Relaxed structures from a DFT study of Pd on Zn's site in MgZnSe2 (P-4m2)

They can include metastable forms and reference structures, such as a clean host or a free molecule. Learned potentials proposed many of the starting structures, and made any amorphous part.

A periodic cell (Mg12PdSe24Zn11, atomic moments summing to 1.5 μB), relaxed in r2SCAN+rVV10:
48
Lattice="-4.0806 -8.1612 -5.8158 4.0806 -8.1612 5.8158 -8.1612 4.0806 5.8158" pbc="T T T"
Zn -6.279 -6.118 -2.866
Se -2.045 -8.138 -1.584
Se -2.058 -4.104 -1.586
Se -2.052 -12.232 -1.536
Se -6.142 -8.175 -1.522
Se -6.16 -4.063 -1.523
Mg -4.082 -12.238 0.006
Mg -0.026 -12.246 0.009
Mg -8.142 -8.164 0.046
Mg -4.081 -8.144 -0.033
Mg -4.094 -4.11 -0.038
Mg -8.151 -4.061 0.057
Se -0.226 -14.276 1.536
Se -4.093 -10.185 1.513
Se -0.039 -10.179 1.495
Se -4.073 -6.127 1.522
Se 0.002 -6.123 1.511
Se -3.989 -2.062 1.489
Se 0.02 -2.061 1.492
Se -8.118 -6.12 1.557
Se -7.943 -2.028 1.577
Pd -10.213 -2.04 2.651
Zn -6.109 -10.2 2.934
Zn -2.061 -10.191 2.899
Zn 1.988 -10.193 2.886
Zn -10.191 -6.123 2.879
Zn -6.081 -6.137 2.949
Zn -2.03 -6.121 2.899
Zn 2.036 -6.119 2.904
Zn -1.988 -2.047 2.904
Zn -5.94 -2.045 2.954
Se -6.106 -8.178 4.343
Se -2.047 -8.156 4.283
Se 2.009 -8.163 4.283
Se -6.068 -4.09 4.316
Se -2.026 -4.084 4.284
Se -6.082 0.001 4.321
Se -6.126 -12.218 4.35
Mg -0.022 -8.157 5.823
Mg 4.036 -8.149 5.83
Mg -8.159 -4.059 5.768
Mg -4.04 -4.085 5.845
Mg -8.173 -0.025 5.77
Mg -4.05 -8.16 5.859
Se -0.103 -6.114 7.346
Se -4.103 -6.114 7.375
Se -4.069 -2.047 7.371
Zn -2.09 -6.107 8.784

A periodic cell (Mg12PdSe24Zn11, charge +2, atomic moments summing to 1.5 μB), relaxed in r2SCAN+rVV10:
48
Lattice="-4.0806 -8.1612 -5.8158 4.0806 -8.1612 5.8158 -8.1612 4.0806 5.8158" pbc="T T T"
Zn -6.302 -6.108 -2.775
Se -2.082 -8.223 -1.706
Se -2.074 -4.017 -1.699
Se -2.047 -12.274 -1.514
Se -6.147 -8.196 -1.543
Se -6.165 -4.035 -1.5
Mg -8.14 -8.192 0.044
Mg -4.122 -8.156 -0.021
Mg -4.112 -4.12 -0.022
Mg 0.003 -0.013 0.013
Mg -8.169 -4.098 0.072
Se -4.083 -10.181 1.511
Se -0.053 -10.151 1.495
Se -8.111 -6.149 1.549
Se -4.055 -6.139 1.502
Se -0.025 -6.135 1.49
Se -4.033 -2.064 1.481
Se -0.021 -2.091 1.47
Se -0.127 -14.265 1.655
Se -8.056 -2.023 1.679
Zn -10.199 -6.277 2.782
Pd -10.216 -2.04 2.821
Zn -6.105 -10.187 2.923
Zn -2.077 -10.167 2.91
Zn -6.065 -6.164 2.926
Zn -2.038 -6.13 2.912
Zn -2.016 -2.075 2.903
Zn -5.92 -2.056 3.016
Se -6.098 -8.179 4.343
Se -2.054 -8.161 4.31
Se 2.031 -8.126 4.311
Se -6.08 -4.114 4.295
Se -2.036 -4.092 4.272
Se -6.078 0.009 4.299
Se -6.102 -12.199 4.351
Mg -8.161 -4.053 5.742
Mg -8.159 -0.048 5.748
Mg -8.155 -8.123 5.82
Mg -0.021 -8.146 5.826
Mg -4.04 -4.066 5.83
Mg -0.022 -4.061 5.818
Mg -4.067 -8.108 5.858
Se -0.036 -6.1 7.346
Se -4.049 -6.083 7.38
Se -4.067 -2.053 7.378
Zn -6.147 -5.961 8.609
Zn -6.135 -2.044 8.672
Zn -2.033 -6.078 8.792

A periodic cell (Mg12PdSe24Zn11, charge +4), relaxed in r2SCAN+rVV10:
48
Lattice="-4.0806 -8.1612 -5.8158 4.0806 -8.1612 5.8158 -8.1612 4.0806 5.8158" pbc="T T T"
Pd -2.054 -6.122 -2.919
Zn -6.29 -6.096 -2.767
Se -2.104 -8.203 -1.707
Se -2.048 -4.035 -1.708
Se -6.153 -8.199 -1.57
Se -2.054 -12.271 -1.499
Se -6.151 -4.031 -1.5
Mg -4.165 -8.165 0.018
Mg -12.208 -4.092 0.012
Mg -4.118 -4.136 0.007
Mg -8.139 -8.188 0.053
Mg -8.168 -4.096 0.07
Se -4.073 -10.197 1.516
Se -0.038 -10.173 1.532
Se -4.067 -6.148 1.52
Se -0.023 -6.14 1.532
Se -4.067 -2.067 1.482
Se -0.038 -2.077 1.499
Se -8.122 -6.134 1.576
Se -0.075 -14.258 1.706
Se -8.118 -2.008 1.736
Zn -10.212 -6.293 2.782
Zn -6.092 -10.194 2.922
Zn -2.081 -10.169 2.92
Zn -6.068 -6.171 2.944
Zn -2.055 -6.145 2.925
Zn -2.053 -2.09 2.909
Zn -5.939 -2.064 3.036
Se -6.084 -12.204 4.34
Se -6.105 -8.186 4.334
Se -2.058 -8.172 4.314
Se 2.047 -8.13 4.327
Se -6.114 -4.122 4.299
Se -2.064 -4.102 4.265
Se -6.074 0.013 4.288
Mg -0.025 -8.151 5.829
Mg -8.143 -8.118 5.813
Mg -4.079 -8.097 5.836
Mg -8.162 -4.06 5.782
Mg -4.059 -4.057 5.828
Mg -0.046 -4.061 5.815
Mg -8.124 -0.054 5.784
Se -0.009 -6.102 7.337
Se -4.029 -6.091 7.396
Se -4.065 -2.051 7.399
Zn -6.121 -5.944 8.603
Zn -6.128 -2.045 8.679
Zn -1.999 -6.075 8.793

A periodic cell (Mg12PdSe24Zn11, charge -2), relaxed in r2SCAN+rVV10 with forces of up to 0.13 eV/Å left:
48
Lattice="-4.0806 -8.1612 -5.8158 4.0806 -8.1612 5.8158 -8.1612 4.0806 5.8158" pbc="T T T"
Mg -4.079 -8.152 -5.772
Zn -2.004 -10.156 -2.789
Zn -6.227 -6.108 -2.825
Se -2.019 -8.065 -1.617
Se -2.061 -4.121 -1.623
Se -1.943 -12.233 -1.474
Se -6.125 -8.182 -1.472
Se -6.193 -4.07 -1.481
Mg -3.976 -8.151 -0.062
Mg -0.068 -8.171 -0.051
Mg -4.034 -4.043 -0.079
Mg -4.003 -12.262 0.015
Mg -8.157 -8.141 0.048
Mg -0.109 -4.08 -0.049
Mg -8.274 -4.002 0.063
Se -0.315 -14.326 1.468
Se -4.092 -10.192 1.509
Se -0.038 -10.172 1.538
Se -8.164 -6.09 1.524
Se -4.043 -6.088 1.482
Se 0.015 -6.121 1.518
Se 0.074 -2.073 1.53
Se -7.782 -2.042 1.467
Se -3.979 -2.044 1.549
Pd -10.168 -1.766 1.93
Zn -6.091 -6.054 2.83
Zn -6.134 -10.187 2.891
Zn -2.067 -10.193 2.94
Zn -2.019 -6.14 2.909
Zn -1.943 -2.028 2.905
Zn 1.972 -10.203 2.998
Zn 2.025 -6.094 2.956
Zn -5.969 -2.023 3.008
Se -6.129 -8.104 4.186
Se -6.166 -12.238 4.258
Se -2.135 -8.138 4.326
Se 2.002 -8.142 4.319
Se -6.077 -4.096 4.333
Se -1.983 -4.083 4.305
Se -6.117 0.028 4.356
Mg -0.061 -8.169 5.827
Mg -4.032 -4.103 5.829
Mg -7.98 -8.231 5.949
Mg -4.278 -8.229 5.931
Se -4.105 -2.051 7.34
Se -4.152 -6.107 7.361
Se -0.09 -6.133 7.367
Zn -2.124 -6.138 8.721

A periodic cell (Mg12PdSe24Zn11, charge -1, atomic moments summing to 0.8 μB), relaxed in r2SCAN+rVV10:
48
Lattice="-4.0806 -8.1612 -5.8158 4.0806 -8.1612 5.8158 -8.1612 4.0806 5.8158" pbc="T T T"
Mg -4.126 -8.124 -5.765
Zn -2.035 -10.198 -2.867
Zn -6.275 -6.113 -2.85
Se -2.048 -8.137 -1.634
Se -2.064 -4.074 -1.65
Se -2.04 -12.252 -1.526
Se -6.135 -8.18 -1.508
Se -6.171 -4.058 -1.508
Mg -4.018 -8.165 -0.07
Mg -4.046 -4.088 -0.086
Mg -0.07 -4.082 -0.095
Mg -4.07 -12.245 0.007
Mg -0.008 -12.235 0.041
Mg -8.143 -8.152 0.047
Mg -8.163 -4.036 0.092
Se -0.28 -14.252 1.512
Se -4.1 -10.188 1.515
Se -0.034 -10.15 1.505
Se -4.061 -6.121 1.484
Se 0.001 -6.114 1.47
Se -3.975 -2.058 1.493
Se 0.041 -2.068 1.484
Se -7.887 -1.998 1.535
Se -8.131 -6.12 1.559
Pd -10.208 -1.98 2.412
Zn -6.111 -10.193 2.942
Zn -2.059 -10.193 2.902
Zn 1.987 -10.165 2.935
Zn -6.073 -6.118 2.907
Zn -2.022 -6.119 2.867
Zn 2.015 -6.107 2.895
Zn -1.96 -2.034 2.888
Zn -5.942 -2.039 2.95
Se -6.108 -8.151 4.326
Se -2.056 -8.136 4.276
Se 2.008 -8.122 4.295
Se -6.07 -4.089 4.314
Se -2.015 -4.082 4.274
Se -6.087 0.011 4.327
Se -6.133 -12.208 4.362
Mg -8.219 -4.072 5.722
Mg -0.028 -8.153 5.822
Mg -4.036 -4.073 5.832
Mg -4.068 -8.145 5.874
Se -4.108 -6.081 7.374
Se -0.113 -6.115 7.358
Se -4.071 -2.04 7.369
Zn -2.103 -6.097 8.787

A periodic cell (Mg12PdSe24Zn11, charge +1, atomic moments summing to 2.2 μB), relaxed in r2SCAN+rVV10:
48
Lattice="-4.0806 -8.1612 -5.8158 4.0806 -8.1612 5.8158 -8.1612 4.0806 5.8158" pbc="T T T"
Zn -6.172 -6.116 -2.86
Pd -2.046 -6.123 -2.902
Se -2.045 -12.249 -1.525
Se -6.129 -8.17 -1.534
Se -2.055 -8.222 -1.543
Se -6.129 -4.063 -1.521
Se -2.049 -4.02 -1.542
Mg -8.154 -8.171 0.009
Mg -4.12 -8.16 0.018
Mg -8.168 -4.103 -0.001
Mg -4.113 -4.092 0.017
Se -0.049 -14.274 1.527
Se -4.079 -10.201 1.523
Se -0.022 -10.192 1.518
Se -8.146 -6.128 1.526
Se -4.074 -6.125 1.527
Se -0.009 -6.125 1.528
Se -8.116 -2.035 1.544
Se -4.077 -2.042 1.519
Se -0.018 -2.047 1.513
Zn -10.202 -6.186 2.84
Zn -6.117 -10.2 2.905
Zn -2.057 -10.187 2.911
Zn -6.108 -6.132 2.911
Zn -2.043 -6.124 2.916
Zn -2.043 -2.052 2.915
Zn -6.058 -2.046 2.962
Se -6.113 -12.231 4.292
Se -6.113 -8.167 4.291
Se -2.043 -8.164 4.298
Se 2.034 -8.148 4.295
Se -6.112 -4.096 4.294
Se -2.041 -4.085 4.285
Se -6.11 0.008 4.291
Mg -0.01 -8.156 5.822
Mg -8.151 -8.127 5.79
Mg -4.084 -8.124 5.811
Mg -8.141 -4.07 5.816
Mg -4.068 -4.073 5.819
Mg -0.01 -4.073 5.814
Mg -8.137 -0.016 5.819
Mg -8.152 4.057 5.795
Se 0.003 -6.113 7.341
Se -4.076 -2.042 7.348
Se -4.068 -6.107 7.352
Zn -6.13 -6.051 8.664
Zn -2.029 -6.111 8.735
Zn -6.117 -2.038 8.703

A periodic cell (Mg12PdSe24Zn11, charge +3, atomic moments summing to 0.7 μB), relaxed in r2SCAN+rVV10:
48
Lattice="-4.0806 -8.1612 -5.8158 4.0806 -8.1612 5.8158 -8.1612 4.0806 5.8158" pbc="T T T"
Zn -6.321 -6.099 -2.768
Se -2.095 -8.163 -1.716
Se -2.064 -4.077 -1.72
Se -6.153 -8.198 -1.553
Se -2.052 -12.257 -1.515
Se -6.163 -4.025 -1.5
Mg -8.139 -8.186 0.049
Mg -4.14 -8.151 -0.012
Mg -12.228 -4.087 0.007
Mg -4.114 -4.134 -0.018
Mg -8.172 -4.084 0.067
Se -4.08 -10.182 1.505
Se -0.051 -10.165 1.497
Se -4.061 -6.141 1.51
Se -0.023 -6.14 1.51
Se -4.025 -2.068 1.465
Se -0.026 -2.084 1.475
Se -8.108 -6.129 1.564
Se -0.132 -14.262 1.702
Se -8.045 -2.01 1.735
Zn -10.203 -6.259 2.766
Pd -10.21 -2.041 2.778
Zn -6.094 -10.19 2.924
Zn -2.081 -10.164 2.906
Zn -6.059 -6.163 2.938
Zn -2.049 -6.136 2.918
Zn -2.03 -2.082 2.902
Zn -5.895 -2.057 3.02
Se -6.098 -12.2 4.347
Se -6.1 -8.181 4.339
Se -2.053 -8.166 4.308
Se 2.037 -8.144 4.308
Se -6.086 -4.114 4.3
Se -2.045 -4.096 4.269
Se -6.072 0.01 4.298
Mg -8.162 -4.049 5.741
Mg -8.15 -8.133 5.808
Mg -4.071 -8.111 5.839
Mg -0.023 -8.147 5.824
Mg -4.043 -4.063 5.829
Mg -0.034 -4.058 5.817
Mg -8.146 -0.06 5.75
Se -0.039 -6.099 7.335
Se -4.043 -6.097 7.387
Se -4.065 -2.052 7.393
Zn -6.142 -5.978 8.586
Zn -6.135 -2.043 8.67
Zn -2.021 -6.078 8.793

A periodic cell (Mg12PdSe24Zn11, charge +2, atomic moments summing to 1.5 μB), relaxed in r2SCAN+rVV10:
48
Lattice="-4.0806 -8.1612 -5.8158 4.0806 -8.1612 5.8158 -8.1612 4.0806 5.8158" pbc="T T T"
Pd -2.048 -6.146 -2.903
Zn -6.18 -6.156 -2.827
Se -2.043 -12.261 -1.511
Se -6.166 -8.204 -1.519
Se -2.143 -8.186 -1.527
Se -6.102 -4.096 -1.517
Se -1.989 -4.079 -1.544
Mg -8.181 -8.155 0.043
Mg -0.013 -8.161 0.022
Mg -8.162 -4.096 -0.007
Mg -4.093 -4.138 0.027
Mg -4.198 -8.178 0.083
Se -0.027 -14.364 1.549
Se -4.066 -10.235 1.539
Se -0.009 -10.236 1.524
Se -4.104 -2.077 1.519
Se -0.05 -2.076 1.548
Se -8.152 -1.988 1.55
Se -0.016 -6.152 1.561
Se -8.173 -6.1 1.556
Se -4.087 -6.14 1.561
Zn -6.118 -10.213 2.896
Zn -2.041 -10.221 2.919
Zn -10.228 -6.188 2.852
Zn -6.129 -6.12 2.93
Zn -2.054 -6.144 2.94
Zn -2.09 -2.09 2.94
Zn -6.07 -2.036 2.979
Se -6.094 -12.244 4.281
Se -6.119 -8.177 4.277
Se -2.022 -8.197 4.293
Se 2.039 -8.194 4.293
Se -6.163 -4.083 4.301
Se -2.06 -4.11 4.304
Se -6.111 0.016 4.287
Mg -8.132 -8.17 5.795
Mg -0.002 -8.191 5.826
Mg -4.074 -8.089 5.758
Mg -4.1 -4.057 5.814
Mg -0.02 -4.09 5.816
Mg -8.135 3.975 5.762
Mg -8.093 -0.046 5.868
Se -4.044 -6.106 7.342
Se 0.035 -6.138 7.33
Se -4.086 -2.039 7.36
Zn -6.097 -6.084 8.638
Zn -2 -6.113 8.721
Zn -6.116 -2.065 8.71

A periodic cell (Mg12PdSe24Zn11, atomic moments summing to 1.5 μB), relaxed in r2SCAN+rVV10 with forces of up to 0.12 eV/Å left:
48
Lattice="-4.0806 -8.1612 -5.8158 4.0806 -8.1612 5.8158 -8.1612 4.0806 5.8158" pbc="T T T"
Zn -6.221 -6.142 -2.896
Se -2.063 -8.161 -1.568
Se -6.113 -4.077 -1.561
Se -2.013 -4.088 -1.613
Se -2.001 -12.26 -1.544
Se -6.13 -8.195 -1.545
Mg -4.054 -4.109 -0.071
Mg -4.05 -12.244 -0.028
Mg -4.097 -8.163 -0.025
Mg -8.139 -8.136 0.008
Mg -12.231 -4.088 -0.002
Mg -8.115 -4.036 0.011
Se -0.14 -14.305 1.545
Se -4.063 -10.204 1.498
Se 0.019 -10.194 1.469
Se -8.117 -6.09 1.521
Se -4.047 -6.123 1.49
Se 0.041 -6.128 1.466
Se -3.959 -2.06 1.451
Se 0.062 -2.076 1.482
Se -7.912 -1.982 1.496
Pd -10.136 -2.065 2.694
Zn -1.991 -6.12 2.846
Zn -6.087 -10.189 2.904
Zn -2.012 -10.208 2.863
Zn -10.161 -6.138 2.887
Zn -6.072 -6.107 2.893
Zn -1.963 -2.062 2.869
Zn -5.935 -2.013 2.892
Se -1.987 -8.156 4.225
Se -1.995 -4.094 4.25
Se -6.091 -12.214 4.307
Se -6.072 -8.15 4.288
Se 2.069 -8.162 4.255
Se -6.072 -4.06 4.258
Se -6.064 0.023 4.268
Mg -8.148 -4.075 5.735
Mg -8.132 -0.019 5.742
Mg -8.122 -8.193 5.818
Mg 0.027 -8.163 5.78
Mg -3.998 -8.123 5.777
Mg -4.034 -4.05 5.78
Se -4.051 -6.085 7.306
Se -0.039 -6.123 7.305
Se -4.038 -2.027 7.326
Zn -6.099 -6.103 8.659
Zn -2.042 -6.087 8.724
Zn -6.088 -2.048 8.681

A periodic cell (Mg12PdSe24Zn11, atomic moments summing to 1.6 μB), relaxed in r2SCAN+rVV10:
48
Lattice="-4.0806 -8.1612 -5.8158 4.0806 -8.1612 5.8158 -8.1612 4.0806 5.8158" pbc="T T T"
Zn -6.098 -6.132 -2.913
Se -2.027 -8.14 -1.563
Se -6.104 -4.089 -1.566
Se -2.008 -12.237 -1.508
Se -6.125 -8.161 -1.518
Se -2.151 -3.97 -1.418
Mg -8.135 -4.194 -0.072
Mg -4.057 -12.239 0.007
Mg -4.07 -8.127 -0.02
Mg -12.194 -4.074 0.022
Mg -0.036 -4.069 0.004
Mg -4.17 -4.049 0.082
Se -8.016 -2.171 1.413
Se -4.059 -10.18 1.504
Se 0.009 -10.175 1.515
Se -8.139 -6.174 1.524
Se -4.072 -6.123 1.547
Se 0.016 -6.112 1.527
Se 0.026 -2.036 1.541
Se 0.038 -14.277 1.564
Se -4.049 -2.007 1.571
Zn -6.097 -10.215 2.889
Zn -2.029 -10.196 2.895
Zn 2.032 -10.172 2.917
Zn -6.109 -6.155 2.926
Zn -10.169 -6.122 2.906
Zn -2.018 -6.126 2.912
Zn -6.091 -2.07 2.92
Zn -2.003 -2.045 2.931
Pd -10.047 -1.905 2.904
Se -6.114 -12.265 4.264
Se -6.097 -8.198 4.301
Se -2.007 -8.166 4.286
Se 2.078 -8.134 4.308
Se -6.098 -4.11 4.299
Se -2.02 -4.092 4.303
Se -6.152 -0.023 4.293
Mg -8.125 -8.157 5.838
Mg -4.046 -8.22 5.816
Mg 0.027 -8.163 5.817
Mg -8.151 -4.059 5.8
Mg -4.063 -4.128 5.83
Mg -4.097 -0.046 5.808
Se -4.088 -6.177 7.349
Se 0.016 -6.124 7.344
Se -4.069 -2.075 7.34
Zn -2.039 -6.152 8.714
Zn -6.104 -2.026 8.724

A periodic cell (Mg12PdSe24Zn11, charge -1, atomic moments summing to 0.8 μB), relaxed in r2SCAN+rVV10:
48
Lattice="-4.0806 -8.1612 -5.8158 4.0806 -8.1612 5.8158 -8.1612 4.0806 5.8158" pbc="T T T"
Mg -4.086 -8.11 -5.762
Zn -6.189 -6.107 -2.959
Pd -2.032 -6.131 -2.712
Se -2.039 -8.384 -1.591
Se -6.117 -8.175 -1.582
Se -6.166 -4.066 -1.553
Se -2.055 -3.881 -1.595
Se -2.012 -12.316 -1.535
Mg -4.048 -8.176 -0.093
Mg -4.069 -4.074 -0.102
Mg 0.015 -12.28 0.043
Mg -4.064 -12.233 -0.028
Mg -8.151 -4.033 0.056
Se -4.049 -6.126 1.447
Se 0.008 -6.135 1.43
Se -4.098 -10.191 1.501
Se -0.014 -10.164 1.475
Se -8.103 -6.152 1.49
Se 0.047 -2.085 1.455
Se -4.006 -2.045 1.46
Se -0.07 -14.271 1.585
Se -8.074 -2.029 1.573
Zn -10.164 -6.265 2.844
Zn -2.013 -6.131 2.841
Zn -6.031 -2.037 2.832
Zn -1.977 -2.044 2.841
Zn -6.113 -10.202 2.922
Zn -2.042 -10.191 2.875
Zn -6.068 -6.141 2.882
Se -6.063 -4.085 4.243
Se -2.001 -4.087 4.229
Se -6.122 -12.225 4.325
Se -6.098 -8.163 4.307
Se -2.048 -8.146 4.259
Se 2.052 -8.097 4.287
Se -6.083 -0.006 4.262
Mg -8.17 -4.096 5.689
Mg -8.19 -0.011 5.694
Mg -0.005 -8.146 5.783
Mg -4.032 -4.075 5.768
Mg -4.046 -0.014 5.779
Mg -4.055 -8.19 5.862
Se -4.078 -6.083 7.313
Se -0.076 -6.107 7.314
Se -4.059 -2.047 7.316
Zn -2.075 -6.099 8.742
Zn -6.139 -5.992 8.67
Zn -6.128 -2.05 8.663

A periodic cell (Mg12PdSe24Zn11, charge -1, atomic moments summing to 0.8 μB), relaxed in r2SCAN+rVV10:
48
Lattice="-4.0806 -8.1612 -5.8158 4.0806 -8.1612 5.8158 -8.1612 4.0806 5.8158" pbc="T T T"
Zn -6.114 -6.186 -2.99
Pd -2.187 -5.992 -2.949
Se -1.993 -12.242 -1.568
Se -6.095 -8.198 -1.551
Se -6.07 -4.146 -1.586
Se -2.038 -8.133 -1.494
Se -1.903 -4 -1.437
Mg -4.008 -4.13 -0.076
Mg -8.117 -8.157 -0.017
Mg -4.054 -8.203 -0.019
Mg -8.097 -4.052 -0.018
Se -0.116 -14.401 1.368
Se -4.05 -10.254 1.5
Se 0.051 -10.259 1.469
Se 0.056 -6.152 1.496
Se -8.132 -6.114 1.504
Se -4.054 -6.146 1.494
Se -4.019 -2.084 1.472
Se 0.075 -2.052 1.534
Se -8.093 -2.023 1.454
Zn -1.998 -6.138 2.849
Zn -6.093 -2.05 2.798
Zn -1.982 -10.265 2.856
Zn -6.078 -10.233 2.893
Zn -6.092 -6.123 2.879
Zn -1.992 -2.063 2.864
Zn -10.151 -6.045 2.952
Se -6.075 -8.179 4.248
Se -1.987 -8.194 4.205
Se 2.053 -8.191 4.209
Se -6.049 -0.026 4.248
Se -6.073 -12.278 4.259
Se -6.088 -4.082 4.251
Se -2.001 -4.108 4.251
Mg -8.115 -8.242 5.786
Mg -4.008 -8.201 5.761
Mg 0.033 -8.211 5.76
Mg -8.143 -4.11 5.77
Mg -4.05 -4.091 5.771
Mg 0.047 -4.121 5.771
Mg -8.038 -0.004 5.833
Se -0.014 -6.167 7.28
Se -4.046 -6.137 7.279
Se -4.033 -2.053 7.311
Zn -6.075 -6.178 8.688
Zn -2.027 -6.148 8.686
Zn -6.074 -2.046 8.699
Mg -4.075 -4.174 11.541

A periodic cell (Mg12PdSe24Zn11, charge -2), relaxed in r2SCAN+rVV10:
48
Lattice="-4.0806 -8.1612 -5.8158 4.0806 -8.1612 5.8158 -8.1612 4.0806 5.8158" pbc="T T T"
Zn -2.025 -10.154 -2.784
Zn -6.323 -6.063 -2.724
Se -2.037 -8.049 -1.626
Se -2.1 -4.111 -1.618
Se -1.925 -12.227 -1.48
Se -6.156 -8.16 -1.442
Se -6.256 -4.011 -1.412
Mg -0.08 -8.152 -0.054
Mg -3.989 -8.113 -0.061
Mg -4.064 -4.005 -0.068
Mg -0.135 -4.04 -0.056
Mg -3.989 -12.238 0.007
Mg -8.202 -8.093 0.055
Mg -12.12 -3.982 0.131
Mg -8.38 -3.91 0.129
Se -0.498 -14.262 1.479
Se -4.074 -10.162 1.496
Se -0.025 -10.168 1.525
Se -4.047 -6.057 1.489
Se 0.033 -6.092 1.504
Se -8.177 -6.044 1.533
Se 0.045 -2.045 1.542
Se -7.925 -1.901 1.484
Se -4.028 -2.003 1.552
Pd -10.346 -2.066 1.901
Zn -6.1 -6.037 2.838
Zn -6.12 -10.168 2.869
Zn -2.053 -10.206 2.924
Zn -2.002 -6.086 2.879
Zn -1.983 -1.99 2.905
Zn 1.973 -10.193 2.999
Zn 2.042 -6.102 2.962
Zn -6.053 -1.983 2.973
Se -6.167 -12.224 4.214
Se -6.086 -8.094 4.198
Se -2.011 -8.11 4.271
Se 2.094 -8.138 4.332
Se -6.1 -4.052 4.309
Se -1.981 -4.052 4.301
Se -6.148 0.068 4.342
Mg -4.094 -8.124 5.79
Mg 0.034 -8.128 5.825
Mg -4.046 -4.049 5.808
Mg -7.949 -8.24 5.954
Se -4.176 -6.077 7.316
Se -4.098 -2.01 7.331
Se -0.113 -6.102 7.364
Zn -2.159 -6.12 8.682

A periodic cell (Mg12PdSe24Zn11, charge -2), relaxed in r2SCAN+rVV10 with forces of up to 0.11 eV/Å left:
48
Lattice="-4.0806 -8.1612 -5.8158 4.0806 -8.1612 5.8158 -8.1612 4.0806 5.8158" pbc="T T T"
Mg -4.024 -8.081 -5.735
Zn -2.029 -10.158 -2.803
Zn -6.25 -6.073 -2.804
Se -2.032 -8.064 -1.628
Se -2.098 -4.126 -1.62
Se -1.993 -12.237 -1.5
Se -6.137 -8.159 -1.476
Se -6.283 -4.048 -1.438
Mg -3.99 -8.136 -0.066
Mg -0.127 -4.051 -0.065
Mg -4.088 -4.028 -0.09
Mg -4.039 -12.246 0.01
Mg -0.086 -8.161 -0.049
Mg -8.171 -8.101 0.042
Mg -8.43 -3.912 0.158
Se -0.328 -14.252 1.485
Se -4.094 -10.175 1.502
Se -0.043 -10.166 1.541
Se -8.18 -6.062 1.531
Se -4.072 -6.074 1.478
Se 0.005 -6.099 1.499
Se -3.993 -2.028 1.542
Se 0.054 -2.043 1.518
Se -7.766 -1.935 1.465
Pd -10.154 -2.113 1.918
Zn -6.112 -6.058 2.84
Zn -6.138 -10.176 2.879
Zn -2.073 -10.209 2.946
Zn -2.034 -6.1 2.876
Zn 2.017 -6.115 2.938
Zn -1.961 -1.997 2.891
Zn 1.973 -10.206 3.005
Zn -5.968 -2.014 3.019
Se -6.189 -12.236 4.212
Se -6.133 -8.108 4.213
Se -2.081 -8.11 4.279
Se 2.037 -8.137 4.325
Se -6.097 -4.086 4.33
Se -2.006 -4.059 4.29
Se -6.126 0.052 4.35
Mg -4.174 -8.164 5.841
Mg -0.031 -8.153 5.818
Mg -4.048 -4.074 5.823
Mg -8.064 -8.188 5.894
Se -4.168 -6.094 7.335
Se -4.111 -2.019 7.327
Se -0.094 -6.122 7.352
Zn -2.136 -6.136 8.687

A periodic cell (Mg12PdSe24Zn11, charge -2), relaxed in r2SCAN+rVV10 with forces of up to 0.13 eV/Å left:
48
Lattice="-4.0806 -8.1612 -5.8158 4.0806 -8.1612 5.8158 -8.1612 4.0806 5.8158" pbc="T T T"
Zn -2.011 -10.162 -2.796
Zn -6.245 -6.088 -2.795
Se -2.019 -8.069 -1.621
Se -2.078 -4.14 -1.617
Se -1.965 -12.243 -1.488
Se -6.127 -8.176 -1.468
Se -6.242 -4.056 -1.443
Mg -3.977 -8.141 -0.062
Mg -0.115 -4.071 -0.053
Mg -4.058 -4.039 -0.079
Mg -4.015 -12.258 0.017
Mg -0.072 -8.174 -0.043
Mg -8.161 -8.122 0.05
Mg -12.183 -4.031 0.078
Mg -8.363 -3.949 0.123
Se -0.339 -14.287 1.482
Se -4.082 -10.185 1.504
Se -0.029 -10.181 1.546
Se -8.164 -6.077 1.533
Se -4.052 -6.083 1.487
Se 0.018 -6.116 1.512
Se 0.068 -2.063 1.529
Se -7.775 -1.978 1.473
Se -3.983 -2.04 1.55
Pd -10.172 -2.028 1.928
Zn -6.096 -6.065 2.845
Zn -6.126 -10.188 2.88
Zn -2.063 -10.211 2.945
Zn -2.018 -6.123 2.893
Zn -1.948 -2.018 2.902
Zn 1.988 -10.222 3.005
Zn 2.03 -6.117 2.952
Zn -5.965 -2.025 3.018
Se -6.17 -12.246 4.226
Se -6.121 -8.119 4.207
Se 2.043 -8.153 4.326
Se -2.08 -8.129 4.299
Se -6.084 -4.096 4.335
Se -1.989 -4.077 4.302
Se -6.117 0.034 4.356
Mg -0.021 -8.167 5.824
Mg -4.037 -4.095 5.829
Mg -8.023 -8.218 5.918
Mg -4.189 -8.198 5.864
Se -4.151 -6.115 7.344
Se -4.1 -2.039 7.334
Se -0.083 -6.134 7.36
Zn -2.121 -6.149 8.701

A periodic cell (Mg12PdSe24Zn11, charge -1, atomic moments summing to 0.8 μB), relaxed in r2SCAN+rVV10:
48
Lattice="-4.0806 -8.1612 -5.8158 4.0806 -8.1612 5.8158 -8.1612 4.0806 5.8158" pbc="T T T"
Mg -4.109 -8.116 -5.739
Zn -6.239 -6.108 -2.903
Se -2.053 -8.306 -1.577
Se -2.067 -3.945 -1.589
Se -2.032 -12.306 -1.509
Se -6.135 -8.177 -1.535
Se -6.179 -4.066 -1.512
Mg -4.053 -8.176 -0.059
Mg -4.071 -4.079 -0.072
Mg -4.078 -12.242 0.005
Mg -8.144 -8.17 0.013
Mg -0.007 -12.265 0.066
Mg -8.163 -4.043 0.094
Se -4.106 -10.195 1.527
Se -0.028 -10.159 1.508
Se -8.127 -6.149 1.54
Se -4.064 -6.126 1.482
Se -0.003 -6.127 1.46
Se 0.041 -2.08 1.487
Se -3.995 -2.049 1.493
Se -0.16 -14.266 1.584
Se -8.005 -2.022 1.581
Zn -6.119 -10.208 2.948
Zn -2.054 -10.198 2.906
Zn 2.001 -10.099 2.912
Zn -10.188 -6.222 2.912
Zn -6.083 -6.144 2.913
Zn -2.023 -6.125 2.866
Pd -10.203 -2.042 2.887
Zn -5.996 -2.042 2.895
Zn -1.97 -2.038 2.878
Se -6.111 -8.17 4.339
Se -2.058 -8.144 4.282
Se 2.03 -8.098 4.312
Se -6.071 -4.094 4.288
Se -2.014 -4.085 4.262
Se -6.094 -0.004 4.307
Se -6.134 -12.221 4.365
Mg -8.191 -4.09 5.722
Mg -8.214 -0.004 5.725
Mg -0.022 -8.15 5.817
Mg -4.04 -4.08 5.81
Mg -4.063 -8.176 5.886
Se -4.099 -6.085 7.359
Se -0.106 -6.112 7.351
Se -4.067 -2.049 7.351
Zn -6.14 -2.045 8.689
Zn -2.098 -6.099 8.786
